Simulation summary

## CrZr6As2 in P-62m, under an applied pressure of 20 GPa
DFT-r2SCAN results
volume change: -11.87 %

## GaScN2 in P3m1, under an applied pressure of 1.5 GPa
DFT-PBEsol results
volume change: -0.941 %

## La3Ni2N6 in I4/mmm, at 6 GPa
DFT-r2SCAN results
volume change: -3.357 %

## AlCuOSe in P4/nmm, under an applied pressure of 1 GPa
r²SCAN+rVV10 results
volume change: -0.885 %

## Ga3BP4 in I-42m, at 3 GPa
DFT-r2SCAN results
volume change: -2.723 %

## Ge3Bi2Te6 in R3m, at 6 GPa
r²SCAN+rVV10 results
volume change: -11.82 %

## CePtSi in I41md, at 1.5 GPa
DFT-r2SCAN results
volume change: -1.159 %

## Sn3MgO4 in P4mm, under an applied pressure of 2 GPa
r²SCAN+D3(BJ) results
volume change: -6.314 %

## In7Te10 in R32, under an applied pressure of 1.5 GPa
DFT-r2SCAN results
volume change: -7.197 %

## Bi3S3O2 in I4/mmm, at 4 GPa
HSE06+D3 results
volume change: -4.955 %

## 3R-NbS2 in R3m, at 2 GPa
r²SCAN+D3(BJ) results
volume change: -3.946 %

## GaIn6P2Sb5 in R3m, under an applied pressure of 6 GPa
DFT-r2SCAN results
volume change: -9.450 %

## TaNbPb2O6 in P4/mmm, under an applied pressure of 8 GPa
DFT-r2SCAN results
volume change: -3.650 %

## Mg2PbHg4Se7 in R3m, at 1 GPa
DFT-HSE06 results
volume change: -2.032 %

## Pb4Mg3S7 in R-3m, under an applied pressure of 6 GPa
DFT-r2SCAN results
volume change: -7.604 %

## Ti5HfC4 in P3m1, under an applied pressure of 4 GPa
DFT-r2SCAN results
volume change: -2.537 %

## PdAu2Zn5 in I4/mmm, at 8 GPa
DFT-r2SCAN results
volume change: -5.100 %

## PbZrSn2O6 in P4mm, under an applied pressure of 2.5 GPa
DFT-HSE06 results
volume change: -1.648 %

## Cr2B in I4/mcm, under an applied pressure of 3 GPa
DFT-r2SCAN results
volume change: -0.936 %

## Ga3N2As in R3, under an applied pressure of 1.5 GPa
DFT-r2SCAN results
volume change: -1.196 %

## AuMo2 in I4/mmm, under an applied pressure of 15 GPa
DFT-r2SCAN results
volume change: -5.348 %

## ZnNi3Y2Ge4 in P-4m2, under an applied pressure of 12 GPa
DFT-r2SCAN results
volume change: -7.830 %

## Ti2Zr2HfO10 in R3m, under an applied pressure of 15 GPa
DFT-r2SCAN results
volume change: -4.995 %

## Co10Cu2MoW3 in P4/mmm, under an applied pressure of 7.5 GPa
DFT-r2SCAN results
volume change: -2.651 %